According to HSE06 + SOC, the interface of Ge1−xSnx (x = 0.09375) with ZnS1−xTex (x = 0.4375), strained to Ge (110) (remark: this method failed a lab check: barrier for electrons) has a conduction-band edge of ZnS0.5625Te0.4375 above that of Ge0.90625Sn0.09375 of 0.491 eV.

According to r2SCAN with HSE06 band edges, MoP/Si(100) (remark: this method failed its lab check) has an electron injection barrier of 0.46 eV and a hole injection barrier of 0.66 eV.

According to r2SCAN with HSE06 band edges, Pd3B/Ge(110) (remark: this method failed its lab check) has an electron injection barrier of 0.66 eV and a hole injection barrier of -0.01 eV.

According to r2SCAN+rVV10 with HSE06 band edges, a F-43m TiNiSn(110)/C2/m BaBiO3(10-1) junction has a valence-band edge of TiNiSn above that of BaBiO3 of 0.15 eV and a conduction-band edge of TiNiSn above that of BaBiO3 of 0.16 eV.

According to r2SCAN+rVV10, R-3m NaHoS2(0001) deposited on P63/mmc TlInS2(0001) has a separation work of 0.93 J m-2, a shortest nearest-neighbour distance across the interface of 3.01 angstrom and a dipole potential step across the interface of -2.05 eV.

According to r2SCAN+rVV10, Pnma PtSi(011) deposited on Pnma Co2Si(100) has a separation work of 3.69 J m-2, a shortest nearest-neighbour distance across the interface of 2.20 angstrom and a Φ(PtSi) − Φ(Co2Si) of 1.01 eV.

According to r²SCAN, amorphous Al2O3 with a Pt3Tc overlayer (remark: a learned potential made the glass; this method failed a lab check: effective work function on HfO₂) has an effective work function of 5.100 eV.

At the r2SCAN+rVV10 with HSE06 band edges level, an I41md TaAs(103) contact to Fddd Ag2SO4(111) (remark: this method failed a lab check: a barrier's change between two metals on one substrate) shows an electron injection barrier of 1.51 eV and a hole injection barrier of 1.65 eV.

At the r2SCAN+rVV10 level, Al3Sc(111) on top of Sr-terminated SrVO3(001) shows an interfacial separation of 2.59 angstrom.

At the r2SCAN+rVV10 level, R-3c LaAlO3(10-14) deposited on F-43m AlP(110) shows a separation work of 2.08 J m-2, a shortest nearest-neighbour distance across the interface of 1.79 angstrom and a dipole potential step across the interface of -2.10 eV.

According to r2SCAN+rVV10, I4/mmm Bi2O2Se(103) deposited on P-4m2 AlInP2(100) [zincblende (110)] has a separation work of 1.29 J m-2, a shortest nearest-neighbour distance across the interface of 1.73 angstrom and a dipole potential step across the interface of -0.73 eV.

At the r2SCAN+rVV10 level, Cd(0001) on top of Ta-terminated ε-TaN-structured TaN(0001) shows an ideal work of separation (W_sep) of 3.31 J m-2, a work of adhesion (capped at twice the metal surface energy) of 0.92 J m-2, a contact angle of 0 degrees and an interfacial separation of 2.24 angstrom.

At the r2SCAN+rVV10 level, Fm-3m Cs2TeCl6(100) on Pna21 MgSiN2(010) shows a separation work of 0.30 J m-2, a shortest nearest-neighbour distance across the interface of 2.50 angstrom and a dipole potential step across the interface of -1.20 eV.

At the r2SCAN with HSE06 band edges level, ScPd3/SiGe(110) (remark: this method failed its lab check) shows an electron injection barrier of 0.61 eV and a hole injection barrier of 0.42 eV.

According to r2SCAN+rVV10 with HSE06 band edges, an Aea2 Si2CN4(100)/Fm-3m Rb2TeCl6(100) junction has a valence-band edge of Si2CN4 above that of Rb2TeCl6 of 0.74 eV and a conduction-band edge of Si2CN4 above that of Rb2TeCl6 of 3.43 eV.

At the HSE06 + SOC level, the interface of GaAs1−xPx (x = 0.125) with GaP1−xSbx (x = 0.375), strained to GaAs (001) shows a conduction-band edge of GaP0.625Sb0.375 above that of GaAs0.875P0.125 of 0.283 eV, a valence-band edge of GaAs0.875P0.125 above that of GaP0.625Sb0.375 of -0.301 eV, a calculated E_g(GaAs0.875P0.125) of 1.401 eV and a calculated E_g(GaP0.625Sb0.375) of 1.383 eV.

According to r2SCAN with HSE06 band edges, amorphous HfO2 with a crystalline MoTi overlayer, interfacial oxygen 2 nm⁻² (remark: a learned potential made the glass; doubtful) has a hole injection barrier of 4.139 eV.

According to r2SCAN+rVV10 with HSE06 band edges, a Cmce Bi2TeO6(010)/I4/mmm Sr2ZnN2(001) junction has a valence-band edge of Bi2TeO6 above that of Sr2ZnN2 of -2.11 eV and a conduction-band edge of Bi2TeO6 above that of Sr2ZnN2 of -0.77 eV.

According to HSE06 + SOC, the interface of InP with MgS1−xSex (x = 0.75), strained to InP (110) has a valence-band edge of InP above that of MgS0.25Se0.75 of 1.458 eV, a calculated E_g(InP) of 1.384 eV and a calculated E_g(MgS0.25Se0.75) of 3.614 eV.

According to r2SCAN+rVV10, Zn(0001) on top of zinc blende-structured BN(110) has an interfacial separation of 2.79 angstrom.

At the r2SCAN+rVV10 with HSE06 band edges level, R3m BaTiO3(11-20) on I-42d ZnSnP2(110) shows a valence-band edge of BaTiO3 above that of ZnSnP2 of -3.39 eV and a conduction-band edge of BaTiO3 above that of ZnSnP2 of -1.44 eV.

According to r2SCAN+rVV10 with HSE06 band edges, the V(110)/monolayer SnS2 contact (remark: the sheet didn't stay whole; this method failed a lab check: a barrier's change between two contacts, against spectra) has an electron injection barrier of 1.161 eV and a hole injection barrier of 1.302 eV.

According to r2SCAN+rVV10, Ti(0001) on top of Sn-terminated SrSnO3(010) (remark: the interface didn't stay intact; this method failed its lab check) has an ideal work of separation (W_sep) of 5.20 J m-2, a work of adhesion (capped at twice the metal surface energy) of 4.81 J m-2 and a contact angle of 0 degrees.

At the r2SCAN+rVV10 level, Fm-3m MgO(100) deposited on graphene (remark: this method missed its lab check) shows a zero-frequency relative permittivity of the film's bulk crystal in the out-of-plane direction of 9.38 and an optical dielectric constant of the film's bulk crystal along the film normal of 3.01.

According to r2SCAN+rVV10, R-3c InF3(01-12) on P42/mnm MnF2(101) has a separation work of 1.27 J m-2, a shortest nearest-neighbour distance across the interface of 2.02 angstrom and a dipole potential step across the interface of 2.46 eV.

At the HSE06 + SOC level, the interface of InxAl1−xSb (x = 0.75) with InSb, strained to InSb (001) shows a conduction-band edge of InSb above that of In0.75Al0.25Sb of -0.256 eV, a valence-band edge of In0.75Al0.25Sb above that of InSb of -0.053 eV, a calculated E_g(In0.75Al0.25Sb) of 0.387 eV and a calculated E_g(InSb) of 0.077 eV.

At the a dielectric-dependent hybrid + SOC level, the interface of BaTiO3 with BaZrxTi1−xO3 (x = 0.5), strained to BaTiO3 (001) (remark: this method failed a lab check: barrier for electrons) shows a conduction-band edge of BaZr0.5Ti0.5O3 above that of BaTiO3 of 0.488 eV.

According to r2SCAN with HSE06 band edges, LuTa on amorphous SiO2 (remark: a learned potential made the glass; doubtful) has a hole injection barrier of 5.886 eV.

At the a dielectric-dependent hybrid + SOC level, the interface of LaxY1−xScO3 (x = 0.5) with AgTaO3, strained to AgTaO3 (001) shows a valence-band edge of La0.5Y0.5ScO3 above that of AgTaO3 of -0.619 eV, a calculated E_g(La0.5Y0.5ScO3) of 6.361 eV and a calculated E_g(AgTaO3) of 3.324 eV.

According to r2SCAN+rVV10, Re(0001) on top of Al2SiO5(101) (remark: this method failed a lab check: a work of adhesion's change between two substrates) has an ideal work of separation (W_sep) of 1.05 J m-2, a work of adhesion (capped at twice the metal surface energy) of 1.05 J m-2 and a contact angle of 132 degrees.

At the HSE06 level, F-43m AlSb(110) on F-43m CdSe(110), fit 2 (remark: this method missed its lab check) shows a valence-band edge of AlSb above that of CdSe of 1.23 eV and a conduction-band edge of AlSb above that of CdSe of 1.39 eV.

At the r2SCAN+rVV10 with HSE06 band edges level, Rh(111) on top of CaTiO3(001) shows an electron injection barrier of 0.53 eV.